Calculated properties

ThOPo (space group P4/nmm); HSE06+D3(BJ); effective mass of electrons: 0.38 m₀